Simulation summary

a shorted capacitor of tetragonal (P4mm) PbZr0.5Ti0.5O3 (001) between Rh-ended RhAl(001) electrodes, 16 cation planes thick, ending in (Zr,Ti)O2 below and PbO above, ordered alloy, CsCl-type RhAl strained to fit the film, abrupt single-domain model, polarized away from the top interface / r²SCAN+rVV10 (remark: not checked against measurements; the electrode is strained by up to 5.2%) / ε_zz at the film center (relative to bulk at the same in-plane lattice) -1.2 %
a shorted capacitor of wurtzite Zn0.67Mg0.33O (0001) between C-ended TaC(111) electrodes, 8 cation planes thick, ordered alloy with zigzag chains of the rarer cation, rock-salt TaC strained to fit the film, abrupt single-domain model / r²SCAN+rVV10 (remark: not checked against measurements) / ε_zz at the film center (relative to bulk at the same in-plane lattice) 0.6 % / bulk ⟨Δz⟩ (mean out-of-plane polar cation–anion offset) 0.61 Å